crystal, space group, system, functional, remark, result
"In-Ga-Zn oxide (amorphous, 3:1:1 metal atomic ratio)", -, "In atom (bonded to 5 O and 1 H; to 5 O without the defect; 2.22 Å from the defect) at an O vacancy with one H 2.9 Å away (charge -1; as H on metal; the missing O was bonded to 2 In, 1 Ga and 1 Zn; the metals nearest to the vacant site are Ga at 1.4 Å, In at 2.0 Å, In at 2.2 Å, Zn at 2.4 Å and Ga at 3.2 Å)", r²SCAN, "not checked against measurements; a learned potential made the glass; the structure isn't a minimum in HSE06; it may ionize in a larger cell; metals trap two of the electrons, and in HSE06 such forms are almost never as stable as charge +1; without the cell's charged background, about 0.2 eV higher per unit of positive charge; with the core hole its sign may differ", "ΔEB(In 1s, initial state) with respect to the pristine-film In average -0.02 eV; In 1s BE shift (initial state only, same atom, defective minus pristine) 0.04 eV"
hydroxylated (-111) surface of monoclinic ZrO2 with 4.5 bridging OH groups per nm², -, "surface Zr atom (bonded to 6 O; 1.4 Å below the adsorbate-free surface's top heavy atom) beside intact adsorbed acetone, coverage = 0.75/nm2", r2SCAN on r2SCAN+rVV10 geometries, a bond of the surface opens, "ground-state partial charge on Zr from Bader analysis 2.65 e; Q_Bader of Zr (final state, incl. core-hole charge) 2.68 e"
W(110) surface with a 1/2 ML (2×1) oxygen overlayer in threefold sites, -, "O atom (in ClMoO2; bonded to Mo, and to W of the surface) of reacted MoO2Cl2 (split into ClMoO2 (on W) and Cl (on W)), coverage = 0.88/nm2", r2SCAN on r2SCAN+rVV10 geometries, other products may be lower, "ground-state partial charge on O from Bader analysis -0.87 e; Q_Bader of O (final state, incl. core-hole charge) -0.63 e; adsorbate's uptake of Bader electrons in response to core ionisation (overstates the charge transfer) 0.88"
the reaction MoCp(CO)2(NO)* → MoCp(CO)(NO)* + CO* on Mo(321) precovered with 10.8 NH per nm², -, 1.67 nm² cell, rev-vdW-DF2, this method missed its lab check on clean surfaces' barriers; the saddle has no imaginary mode on a rigid slab; an earlier saddle may be higher; the top lies below the separated reactants or products, "Ea,app (from the gas-phase reactant) -1.76 eV"
H_i near SiO2/4H-SiC on the polar (0001) and (0001̄) faces (model 3), -, "0.1 Å into the amorphous SiO2 from interface 2, the C face, (000-1), of 4H-SiC against SiO2, bonded to 1 C at charge +1, bonded to 1 Si at charge -1, Fermi level at the VBM of 4H-SiC, against H2 molecules", HISS, one site in one model; its depth differs with its charge; not checked against measurements, defect formation energy in charge state -1 4.19 eV
interstitial H in amorphous In-Ge oxide (In:Ge = 5:1), -, mean over sites, HISS, a learned potential made the glass; not checked against measurements; only 5 of 18 sites gave a value; in r2SCAN it would probably ionise first at some sites, "Ea,min of the single hop from H on metal to hydroxyl, q = -1 0.75 eV"
"Zn-doped SiGe (F-43m, 6.25% of Si sites substituted, 1.5×10²¹ cm⁻³)", -, "ordered alloy, neutral dopants in a periodic supercell, undoped r2SCAN lattice parameters, without SOC", LAK on r2SCAN geometries, not checked against measurements; the band is ill-defined at some k-points; the Fermi level is uncertain, EV − EF 0.702 eV; CBM position above EF 1.541 eV
"In-Ga-Zn oxide (amorphous, 2:1:3 metal atomic ratio)", -, "Zn atom (bonded to 4 O at 1.93 to 1.97 Å), defect-free, melt-quenched sample 5", LAK on r2SCAN geometries, "such values missed their lab check; a learned potential made the glass; the sign means little, as η is near 1", ⁶⁷Zn NMR quadrupolar coupling parameter C_Q 12.6 MHz
reaction Rh(acac)(cod)* → Rh(CH3C(O)CHC(CH2)O)(cod)* + H* on Rh(111) precovered with 23.5 B per nm², -, "1.57 nm² cell, acac: acetylacetonate, cod: 1,5-cyclooctadiene", optB88-vdW//rev-vdW-DF2, the same calculation in rev-vdW-DF2 missed its lab check on clean surfaces' barriers; the surface itself rearranges; an adsorbed state may be short-lived; the layer has a lower arrangement that the search missed; the search may have missed a lower arrangement of the layer, "ETS − EIS, with the adsorbed reactant as initial state 1.32 eV"
"SrO-terminated (001) surface of tetragonal SrTiO3, bare before adsorbing 5.0 HBr per nm²", -, surface unit cell of 1.21 nm², r2SCAN+rVV10, "a rebuilt layer, which a real surface needn't reach; from a provisional projection", "mean ICOHP of the intact back bonds to Sr, Ti before the modification (surface O bonded to 1 H of the added atoms) -2.21 eV; mean ICOHP of the intact back bonds to Sr, Ti after the modification (surface O bonded to 1 H of the added atoms) -1.50 eV"
unpassivated 4H-SiC(11-20), -, "etch step CH3F(g) → CH3 (on 1 Si) + F (on 1 Si) (CH3F breaking its C-F bond), surface unit cell of 1.07 nm²", rev-vdW-DF2//r2SCAN+rVV10, not checked against measurements, reaction energy of the same dissociation from separated reactants to the lowest-energy product found (bonding may differ from the equation) -4.13 eV
amorphous In-Ga-O with In:Ga = 1:5, -, "Ga atom (bonded to 5 O; 2.75 Å from the defect) at an O vacancy (charge 0; the missing O was bonded to 3 Ga; nearest metals Ga at 1.4 Å, Ga at 1.7 Å, Ga at 2.8 Å, Ga at 3.1 Å and Ga at 3.3 Å)", r²SCAN, not checked against measurements; a learned potential made the glass; includes a lasting rearrangement of the glass; with the core hole its sign may differ, "ΔEB(Ga 1s, initial state) with respect to the pristine-film Ga average -0.20 eV; Ga 1s BE shift (initial state only, same atom, defective minus pristine) 0.04 eV"
SiO2 on Si0.5Ge0.5(001) pseudomorphic to Si, -, "Si dangling bond (backed by two Si and one Ge, a model of the Pb1 centre) near the interface, 1.0 Å into the Si0.5Ge0.5 from interface 1, total charge 0, reaction: Si• + HF → Si-F + H", RPBE, "one path at one site in one model; the released atom ends up bonded, not free; not checked against measurements", ΔE = E_final − E_initial 0.35 eV
Ir(111) (clean surface), -, "ordered monolayer of the thiol C12H23F3S (R-SH → RS* + ½ H2, R = 12,12,12-trifluorododecyl), 2-molecule cell, 4.49 molecules/nm²", r2SCAN+rVV10 on rev-vdW-DF2 geometries, this kind of calculation missed its lab check; such changes were mostly too negative, WF shift vs. uncoated substrate -0.26 eV
rutile SnO2, P42/mnm, "Mo on Sn's site, net spin 0 μB at charge +2 and 1 μB at charge +1", HISS, such values missed their lab check, photoluminescence linewidth at 0 K for recombination of a conduction-band electron with the defect in charge state +2 0.53 eV
α-aluminum(III) oxide, R-3c, "Hf substituting for Al paired with a vacancy on the Al sublattice, charge +1, spin 3/2, about C1 symmetry, nucleus: O with 4 Al at 1.87 to 1.99 Å, 4.85 Å from the atom with the most spin", r2SCAN on HSE06 geometries, the ground state is unsure; in a test radical the isotropic part was over 25% off the all-electron value, ¹⁷O hyperfine coupling (Axx + Ayy + Azz)/3 -11.6 MHz; anisotropic part b of the ¹⁷O hyperfine interaction (A∥ = a_iso + 2b) -8.50 MHz
free-standing α-PbO2-type (Pbcn) GeO2(100) slab with 6 cation layers, -, "reference cell for hkl: 4.3 × 5.3 × 4.8 Å, adsorbate loading per face: 1 HF per 25 Å²", r2SCAN+rVV10, not checked against measurements, average bond length d_avg between surface OH and its 2 coordinating cations 1.91 Å; Bader group charge averaged over surface OH species with 2-fold cation coordination -0.57 e
AlH2F(a) → AlH2(a) + F(a) on the Al-terminated (10-11) face of Ni2Al3, -, -, RPBE//rev-vdW-DF2, -, "ETS − EIS, with the adsorbed reactant as initial state 0.36 eV; Ea,app (from the gas-phase reactant) -1.50 eV"
cubic yttrium sesquioxide, Ia-3, "Zr substituting for Y paired with Zr substituting for Y, charge -1, spin 1/2, on the Y site with 6 O at a mean 2.28 Å and the Y site with 6 O at a mean 2.28 Å, about C1 symmetry, nucleus: Y with 6 O at 2.25 to 2.36 Å, 3.76 Å from the atom with the most spin", HSE06, hardly checked against measurements for such a metal; the isotropic part lacks core polarization, ⁸⁹Y HFC principal value (smallest in magnitude) -1.13 MHz; ⁸⁹Y hyperfine A-tensor eigenvalue of second-largest magnitude -1.49 MHz; yttrium-89 principal hyperfine coupling of greatest magnitude -5.46 MHz
single Co adatom on the Ta(110) surface alloy with 25 at.% Mg in the outermost layer, -, -, r2SCAN+rVV10, not checked against measurements; functionals disagree on its spin; the added element's arrangement is assumed, Ea for hopping along the fast-diffusion direction 1.166 eV; activation energy for adatom exchange with a surface atom 1.089 eV
"N dangling bond backed by two Si in which S replaces the N, near the interface of Si2N2O on Si(001)", -, 0.4 Å from interface 1 on the amorphous Si2N2O side, TASK, one site in one model; shallow levels aren't counted, stable charge state throughout the Si band gap 0.00 e
w-aluminium nitride, -, "Ge substituting for Al paired with Mg substituting for Al, charge +1, spin 1/2, about Cs symmetry, nucleus: Mg with 4 N at 1.99 to 2.20 Å, part of the defect, 2.2 Å from the atom with the most spin", DD-PBE0 on HSE06 geometries, the isotropic part lacks core polarization, isotropic HFCC of magnesium-25 7.97 MHz; ²⁵Mg axial hyperfine parameter b (A∥ = a + 2b) -2.11 MHz
"a 4-atom Bi cluster on bare Si(100), with buckled dimers (p(2×2))", -, lowest flat-lying form, r2SCAN+rVV10, -, "shortest Bi-Bi distance in the cluster 3.01 Å; shortest distance to a surface Si atom 2.67 Å; net atomic charge summed over the cluster, Bader method 0.20 e; total Hirshfeld spin moment of the cluster 0.0 Bohr magnetons; E_adh (vs. isolated cluster at its as-adsorbed geometry, positive if bound) 8.13 eV"
fluorinated ZnO(10-10) (wurtzite) with F at 11.9 per nm², -, "surface Zn atom (bonded to O and 2 F, and to 2 F of the adsorbate; 2.7 Å below the adsorbate-free surface's top heavy atom) beside reacted F2 (split into 2 × F (on Zn)), coverage = 0.75/nm2", PBEsol ΔSCF on r2SCAN+rVV10 geometries, "its lab check passed, but had no case like this; the surface is metastable, as it has a lower form; its calibration, in a metal, may not carry over; other products may be lower", BE(Zn 2p3/2) relative to E_vac of the surface prior to adsorption (single-line experimental calibration) 1028.62 eV
"octafluorocyclobutane adsorbed on aminated monoclinic HfO2(001), with 3.8 bridging NH2 and 3.8 bridging OH per nm²", -, "coverage 0.95 × 10¹⁴ cm⁻², molecular state", r2SCAN+rVV10, "not checked against measurements; the surface is metastable, as it has a lower form", "energy of adsorption, negative when adsorption is favorable -0.50 eV"
"Ge(111):H with one H on every top-layer Ge atom, after uptake of 1.6 HF per nm²", -, surface unit cell of 1.25 nm², r2SCAN+rVV10, "a rebuilt layer, which a real surface needn't reach", "⟨q_Bader⟩ before modification, surface Ge sites taking up 1 added F 0.00 e; final-state mean Bader charge of surface germanium bonded to 1 added F 0.59 e; dbb(Ge–Ge), mean over intact back bonds, before modification, surface Ge bonded to 1 added F 2.438 Å; mean Ge–Ge back-bond length after modification, intact back bonds of surface Ge bonded to 1 added F 2.466 Å"
AlP (F-43m) with Be on 3.12% of the Al sites (7.6×10²⁰ cm⁻³), -, "periodic array of neutral dopants, at the undoped r2SCAN lattice, no spin-orbit coupling", r²SCAN, not checked against measurements, "M_rms·V_cell for dopant scattering of holes (q = 0.57 Å⁻¹, states 0.15 eV from Ev) 29 eV Å³"
zinc-blende indium monophosphide, -, "Mg substituting for In paired with a P-on-In antisite, charge +1, atom: P with 4 P at 2.21 to 2.25 Å, part of the defect", PBEsol ΔSCF on r2SCAN geometries, "such values missed their lab check, which had only other elements; one k-point can split like atoms by about 0.3 eV", P 2p XPS chemical shift relative to the defect-free host 3.15 eV
hafnium zirconate, Pc, "C substituting for O paired with Ga substituting for Hf, polar o-phase, (001) planes stacked Hf/Zr/Hf/Zr, q = +1, O site with 2 × d(Hf–O) of 2.12–2.24 Å and 2 × d(Zr–O) of 2.15–2.26 Å", r²SCAN, -, Bader atomic charge at a single O site (distance to defect centre: 3.0 Å) -1.31 e; Bader atomic charge at a single Hf site (distance to defect centre: 3.1 Å) 2.63 e; Bader atomic charge at a single Zr site (distance to defect centre: 3.2 Å) 2.66 e; mean Bader charge on 2 O atoms at 3.3 Å from the defect centre -1.35 e; Bader atomic charge at a single O site (distance to defect centre: 3.4 Å) -1.35 e; Bader atomic charge at a single Zr site (distance to defect centre: 3.5 Å) 2.67 e
aqueous cleavage of the Ge-O bond of Ge(GeH3)3-OGeH3 (a cluster model of germanium's native oxide) by HF with H3O⁺, -, "3 additional explicit water molecules, 1 M preassociated etchant, associative pathway", LC-ωPBE-D3(BJ)/SMD//B3LYP-D4, "this method missed its lab check; no saddle was found, so a constrained structure stands in for it", "ΔG of TS2 vs. separated reactants (Ge–O cleavage, 25 °C) 5.5 kJ/mol"
fifth transition state in the aqueous cleavage of the Si-N bond of Si(NHSiH3)(NH2)2-NH2 (a cluster model of silicon nitride) by HF with H3PO4, -, "3 further explicit waters, etchant at 1 mol/L, its parts already together, associative path; at this point: Si-N breaks", B3LYP-D4/C-PCM, -, Si–N distance to the leaving group 3.233 Å; modulus of the imaginary frequency ωi 86 cm^-1
zinc-blende ZnTe, -, "F substituting for Te, charge state +1, off-center F, free-carrier scattering neglected", HSE06 (partly with r2SCAN force constants) + T-matrix and Boltzmann transport, the same calculation in r2SCAN missed its lab check on dopants that give free carriers; the defect's scattering is probably a little low, defect concentration at which κ_latt(300 K) is 10% below its defect-free value 3.6e+18 per cm³; defect concentration at which κ_latt(300 K) is 50% below its defect-free value 5.1e+19 per cm³